Simulation summary

- GaP (space group No. 216), interstitial H at the core of the pure-edge Lomer dislocation with P core atoms, Burgers vector 1/2⟨110⟩, line along ⟨110⟩, glide plane (001), core structure: 5/7 ring, one defect per 15.4 Å of line: r2SCAN meta-GGA (remark: not checked against measurements; the crystal between the cell's cores is strongly sheared) ε(+1/-1) − E$_{VBM}$ in the bulk 1.03 eV
- InP (space group No. 216), O on P's site at the In core of the perfect 60° dislocation, Burgers vector 1/2⟨110⟩, line along ⟨110⟩, glide plane (111), core structure: glide set, with a 5/7 ring and a single period, one defect per 16.7 Å of line: r2SCAN meta-GGA (remark: not checked against measurements; includes the potential of a charged line, which depends on the cell) ε(+1/0) − E$_{VBM}$,bulk at the core 0.52 eV, ε(0/-1) − E$_{VBM}$,bulk at the core 0.70 eV
- Si (space group No. 227), Rh substituting for Si at the 90° Shockley partial, Burgers vector 1/6⟨112⟩, line along ⟨110⟩, glide plane (111), core structure: glide set, with the single-period reconstruction, one defect per 15.4 Å of line: r2SCAN meta-GGA (remark: not checked against measurements) ε(0/-1) − E$_{VBM}$,bulk at the core 0.19 eV, ε(+1/0) − E$_{VBM}$ in the bulk 0.43 eV, ε(0/-1) − E$_{VBM}$ in the bulk 0.72 eV
- ZnSe (space group F-43m), N on Se's site at the Se core of the 30° Shockley partial, Burgers vector 1/6⟨112⟩, line along ⟨110⟩, glide plane (111), lowest core structure found, one defect per 16.0 Å of line: HSE06 on r2SCAN geometries (remark: not checked against measurements; includes the potential of a charged line, which depends on the cell) ε(+1/-1) − E$_{VBM}$,bulk at the core 1.43 eV
- C (space group Fd-3m), interstitial N at the 90° Shockley partial, Burgers vector 1/6⟨112⟩, line along ⟨110⟩, glide plane (111), core structure: glide set, with the double-period reconstruction, one defect per 10.1 Å of line: r2SCAN meta-GGA (remark: not checked against measurements) ε(+1/0) − E$_{VBM}$,bulk at the core 2.34 eV, ε(0/-1) − E$_{VBM}$,bulk at the core 2.62 eV, ε(+1/0) − E$_{VBM}$ in the bulk 0.21 eV, ε(0/-1) − E$_{VBM}$ in the bulk 3.47 eV
- SiC (space group No. 216), Si substituting for C at the C-core Lomer edge dislocation, Burgers vector 1/2⟨110⟩, line along ⟨110⟩, glide plane (001), core structure: 5/7 ring, one defect per 12.3 Å of line: r2SCAN meta-GGA (remark: not checked against measurements; the crystal between the cell's cores is strongly sheared) ε(+1/0) − E$_{VBM}$ in the bulk 0.12 eV
- Ge (space group No. 227), As substituting for Ge at the 90° Shockley partial, Burgers vector 1/6⟨112⟩, line along ⟨110⟩, glide plane (111), core structure: glide set, with the single-period reconstruction, one defect per 16.1 Å of line: r2SCAN meta-GGA (remark: not checked against measurements) ε(0/-1) − E$_{VBM}$,bulk at the core 0.06 eV
- GaN (space group No. 186), Ni_i at a pure-edge threading dislocation with b = 1/3⟨11-20⟩, Burgers vector 1/3⟨11-20⟩, line along [0001], glide plane (1-100), core structure: 8 ring, one defect per 10.4 Å of line: HSE06 on r2SCAN geometries (remark: not checked against measurements) ε(+1/0) − E$_{VBM}$ in the bulk 2.35 eV
- GaAs (space group F-43m), As vacancy at the As core of the Frank partial of vacancy type, Burgers vector 1/3⟨111⟩, line along ⟨110⟩, fault plane (111), lowest core structure found, one defect per 16.0 Å of line: r2SCAN meta-GGA (remark: not checked against measurements; includes the potential of a charged line, which depends on the cell) ε(+1/0) − E$_{VBM}$,bulk at the core 0.48 eV, ε(0/-1) − E$_{VBM}$,bulk at the core 0.71 eV
- GaSb (space group No. 216), Be_Ga at the Ga core of the 90° Shockley partial dislocation, Burgers vector 1/6⟨112⟩, line along ⟨110⟩, glide plane (111), core structure: glide set, with the double-period reconstruction, one defect per 17.3 Å of line: HSE06 on r2SCAN geometries (remark: not checked against measurements; includes the potential of a charged line, which depends on the cell; an electronic state is unsure) ε(+1/-1) − E$_{VBM}$,bulk at the core 0.34 eV
- AlAs (space group F-43m), Zn on Al's site at the Al core of the 30° Shockley partial, Burgers vector 1/6⟨112⟩, line along ⟨110⟩, glide plane (111), core structure: glide set, with its core atoms paired along the line, one defect per 16.1 Å of line: r2SCAN meta-GGA (remark: not checked against measurements; includes the potential of a charged line, which depends on the cell) ε(+1/-1) − E$_{VBM}$,bulk at the core 1.26 eV
- BN (space group No. 216), substitutional N on the B site at a perfect screw dislocation, 1/2⟨110⟩ Burgers vector, ⟨110⟩ line direction, most stable core configuration found, defect spacing 10.2 Å along the line: r2SCAN meta-GGA (remark: not checked against measurements) ε(0/-1) − E$_{VBM}$,bulk at the core 2.27 eV, ε(-1/-2) − E$_{VBM}$,bulk at the core 3.52 eV, ε(+2/+1) − E$_{VBM}$ in the bulk 0.82 eV, ε(+1/0) − E$_{VBM}$ in the bulk 2.37 eV, ε(0/-1) − E$_{VBM}$ in the bulk 3.98 eV, ε(-1/-2) − E$_{VBM}$ in the bulk 4.72 eV
- AlN (space group P63mc), S on N's site at the threading screw (c-type) dislocation, Burgers vector [0001], line along [0001], lowest core structure found, one defect per 10.0 Å of line: r2SCAN meta-GGA (remark: not checked against measurements) ε(+1/0) − E$_{VBM}$,bulk at the core 3.16 eV